Computed values

Crystal & Space group & Theory & Volume [Å³/atom] \\
\hline
InGaSe2 & P3m1 & rev-vdW-DF2 & 32.2 \\